Computed values

According to DFT-PBE, HfAl2SrO6 [#155] (on the lattice of BaAl2HfO6) has a calculated direct gap Eg,dir of 3.466 eV.

According to AM05, ThSbS [#129] has an E_form of -1.35 eV per atom.

According to DFT (LDA), a sheet of SnNbS4 (-0.75% uniaxial strain in its plane, at right angles to a shortest lattice vector) has an E_vac − EF of 5.84 eV.

At the DFT-PBEsol level, Na3Li3CdBr8 [C2/m] (+1.5% biaxial strain in the (100) plane, other dimensions held) (remark: doubtful) shows a harmonic mean of the directional hole effective masses of 1.469 m0.